DFT results

## PO* dissociation to O* and P* on the Rh(100) surface
r2SCAN+rVV10//rev-vdW-DF2 results
remark: the same calculation in rev-vdW-DF2 missed its lab check
transition-state energy relative to the adsorbed reactant: 1.62 eV

## gas-phase dissociative electron attachment e⁻ + SeMe(tBu) → SeMe⁻ + tBu
ωB97M-V//ωB97X-D3(BJ) results
remark: not checked against measurements
thermodynamic threshold (T = 0 K): 0.77 eV